C18H8B2N4O4 (#2), at 2 gigapascals by LDA (remark: doubtful) → mean electron effective mass 2.12 electron masses
AlTlFe (#107) by r2SCAN → net magnetic moment 0.77 μB per atom
In3Ga4Sb3As4 (R3m), -1% biaxial strain in the (10-10) plane by PBEsol → volume 27.2 Å³ per atom
RaSb2O6 (#162), +3% (0001) biaxial strain by r2SCAN → calculated band gap 2.92 eV
Y8C2BiSb3 (#38) by HSE06 → calculated band gap 0.00 eV
CdHgSe2 (Imma) by PET-OMAD-S (machine-learned potential) → formation energy -0.29 eV per atom
Ba2Ag3Se2Te2 (I4/mmm) by r2SCAN → lattice constant a 5.375 Å, lattice constant c 18.77 Å, density 6.192 g/cm³, mean distance to the nearest neighbour 2.903 Å
Ta2W2S7Te (P3m1) by rev-vdW-DF2 → formation energy -0.94 eV per atom
GaIn6Sb7 (#146) by r2SCAN → lattice constant a 12.14 Å, lattice constant c 11.24 Å, density 5.589 g/cm³, mean distance to the nearest neighbour 2.773 Å
Ni3Fe8Mn (#47), at 2.5 gigapascals by OFR2 → density of states within about 0.4 eV of the Fermi level 0.877 states/eV per atom, spin polarisation near the Fermi level -48.58 %, largest spin moment on one atom 3.287 μB
ordered Ga0.5Al0.5Se0.875S0.125 (#156), at 1.5 gigapascals by HSE06+D3 → lattice constant a 3.694 Å, lattice constant c 31.70 Å, density 4.308 g/cm³, mean distance to the nearest neighbour 2.419 Å, shortest distance from Se to its first shell of neighbours 2.420 Å, longest distance from Se to its first shell of neighbours 2.439 Å
Ni5ZrAs (#123) by PBEsol+DMFT → calculated band gap 0.00 eV
Ga2AgSc2 (#127) by HISS → density of states within about 0.2 eV of the Fermi level 0.458 states/eV per atom, shear modulus (Hill average) 62.01 GPa, Young's modulus (Hill average) 150.9 GPa, elastic constant C11 163.4 GPa, elastic constant C12 40.88 GPa, elastic constant C13 63.31 GPa
ZnTe (#62) by PBEsol → mean electron effective mass 0.26 electron masses [lab value: ZnTe (cubic, F-43m): electron mass = 0.122 m_e]
full-Heusler ZrCo2Ga (Fm-3m), -2% biaxial strain in the (001) plane by PBEsol → net magnetic moment 0.23 μB per atom
In3AgAs2Te2 (#115) by PBEsol → shear modulus (Hill average) 18.79 GPa, Young's modulus (Hill average) 50.18 GPa, elastic constant C11 79.37 GPa, elastic constant C12 29.97 GPa, elastic constant C13 42.47 GPa, elastic constant C33 68.32 GPa
Ga4AlAs3Sb2 (Imm2), +1.5% biaxial strain in the (100) plane by PBEsol → energy relative to the unstrained cell 4.268 meV/atom, mean in-plane stress, positive in tension 1.857 GPa
TiMoTe4 (#10) by rev-vdW-DF2 → density of states within about 0.2 eV of the Fermi level 0.765 states/eV per atom
ordered Hg0.25Zn0.75Se (#115) by HSE06 → volume 24.6 Å³ per atom
WCu5 (Amm2), -3% biaxial strain in the (100) plane by EV93 → density of states within about 0.2 eV of the Fermi level 0.523 states/eV per atom
ordered Mg0.4Zn0.4Cd0.2Se0.8Te0.2 (#8), R3m-ordered, unlike-pair fraction 20% by r2SCAN → lattice constant a 34.79 Å, lattice constant b 4.213 Å, lattice constant c 7.286 Å, density 4.585 g/cm³, mean distance to the nearest neighbour 2.538 Å
C7H8N4S (#4), at 2 gigapascals by GLLB-SC (remark: doubtful) → mean electron effective mass 7.92 electron masses
ZrCoSi (Pnma) by AM05 → volume 14.3 Å³ per atom
In6Rh4Sc3Zr3 (#38) by MACE-MPA-0 (machine-learned potential) → formation energy -0.64 eV per atom
Ir7Pd2 (P-62m), on the lattice of Ni7Pd2 by LDA → density of states within about 0.2 eV of the Fermi level 0.944 states/eV per atom
Y3RhZn2 (P4/mmm) by PBEsol → volume 20.9 Å³ per atom
MgSbTe2Br (#12), in the MgSbTe2I lattice by r2SCAN → bulk modulus 15 GPa
TaCu2LiSeS3 (#46) by r2SCAN → energy relative to the Cm order 1.619 meV/atom
In2Al5As6Sb (R3m) by PET-MAD-S 1.6 (machine-learned potential) → formation energy -0.47 eV per atom
SbB2NAs2 (#44), at 1 gigapascals by HSE06+D3(BJ) → density of states within about 0.2 eV of the Fermi level 0.163 states/eV per atom
BeMgSi2P4 (#82) by PBEsol0 → calculated smallest direct gap 2.493 eV
Pt2ZnAl2 (P-3m1), at 8 GPa by PET-MAD-S 1.6 (machine-learned potential) → elastic constant C44 80.64 GPa, Poisson's ratio (Hill average) 0.325, longitudinal speed of sound in a polycrystal 4.938 km/s, transverse speed of sound in a polycrystal 2.514 km/s, elastic Debye temperature 338.6 K